Calculated properties

1. C5H6N2O3 [P21/c]: r2SCAN+rVV10 calculated minimum direct energy gap 2.87 eV
2. MgCdTe2 [P3m1]: HSE calculated minimum direct energy gap 1.89 eV, calculated SOC-corrected band gap 1.52 eV, calculated minimum vertical band gap in the presence of SOC 1.60 eV
3. trigonal V₂InRb₃O₈ [P-3m1]: HSE calculated minimum direct energy gap 5.08 eV, calculated SOC-corrected band gap 5.08 eV
4. monoclinic WRb₂Cl₂F₄ [C2/m]: HSE calculated minimum direct energy gap 2.52 eV
5. tetragonal AuAg₂PSe₄ [I-4]: HSE calculated minimum direct energy gap 0.84 eV, calculated SOC-corrected band gap 0.77 eV, calculated minimum vertical band gap in the presence of SOC 0.77 eV
6. trigonal Cu₂NdLaO₄ [P-3m1]: HSE (remark: 4f levels left out) calculated minimum direct energy gap 3.88 eV
7. tetragonal calcium ferrite [I4₁/amd]: HSE calculated minimum direct energy gap 3.44 eV; vs experiment: CaFe2O4 (orthorhombic, Pnma): band gap 1.9 eV
8. monoclinic K₃VMo₃O₁₃·2H₂O [C2/m]: HSE calculated minimum direct energy gap 4.46 eV, calculated SOC-corrected band gap 4.46 eV
9. tetragonal PdSrBN [P4/nmm]: HSE calculated minimum direct energy gap 0.74 eV, calculated SOC-corrected band gap 0.23 eV, calculated minimum vertical band gap in the presence of SOC 0.73 eV
10. marcasite LiO2 [Pnnm]: HSE calculated minimum direct energy gap 2.38 eV
11. Na3TbAc2S6 [C2/m]: HSE (remark: 4f levels left out) calculated minimum direct energy gap 3.54 eV, calculated SOC-corrected band gap 3.39 eV, calculated minimum vertical band gap in the presence of SOC 3.51 eV
12. Ac2NiRhO6 [P21/c]: r2SCAN+U calculated minimum direct energy gap 0.29 eV, calculated SOC-corrected band gap 0.20 eV
13. TlIn2WF8 [C2/m]: HSE calculated minimum direct energy gap 1.01 eV
14. trigonal Rb₃HCl₂ [P-3m1]: HSE calculated minimum direct energy gap 4.93 eV, calculated SOC-corrected band gap 4.44 eV
15. Cs2TcBr2Cl4 [C2/m]: HSE calculated minimum direct energy gap 3.15 eV
16. trigonal Ti₂ZrSr₃O₉ [P-3m1]: HSE calculated minimum direct energy gap 3.94 eV, calculated SOC-corrected band gap 3.71 eV